With r2SCAN+rVV10, we obtain for Bi1 Co1 Y3 (P2_1/m) a net magnetic moment of 0.45 μB per atom. Calculations on K2 Sc2 Se6 U1 (C2/m) with r2SCAN+rVV10 yield a net magnetic moment of 0.00 μB per atom. With DFT-r2SCAN, we obtain for Sc5 Si2 Te1 (I4/mcm) a net magnetic moment of 0.39 μB per atom. Calculations on Ga1 Mn2 (I4/mmm) with DFT-r2SCAN yield a net magnetic moment of 0.00 μB per atom. As measured, Ga1 Mn2 (D022, I4/mmm) has a saturation moment per atom of 0.47 μB. With r2SCAN+U, we obtain for Cs1 F8 Mo1 Sn2 (P-1) a net magnetic moment of 0.25 μB per atom. With r2SCAN+U+rVV10, we obtain for Cu2PuBr8 (C2/m) a net magnetic moment of 0.36 μB per atom. Calculations on nickel carbodiimide (P6_3/mmc) with DFT-r2SCAN yield a net magnetic moment of 0.00 μB per atom. Calculations on Co3 Mn2 Ta1 (Cmmm) with DFT-r2SCAN yield a net magnetic moment of 1.67 μB per atom. With DFT-r2SCAN, we obtain for Co3 Si1 Ti2 (P6_3/mmc) a net magnetic moment of 0.02 μB per atom. Calculations on Sc3Fe2Co7 (R-3m) with DFT-r2SCAN yield a net magnetic moment of 1.18 μB per atom. Calculations on Gd5 Rh3 (P6_3/mcm) with DFT-r2SCAN yield a net magnetic moment of 4.62 μB per atom. Calculations on Ce2O3 (P-3m1) with r2SCAN+U yield a net magnetic moment of 0.00 μB per atom.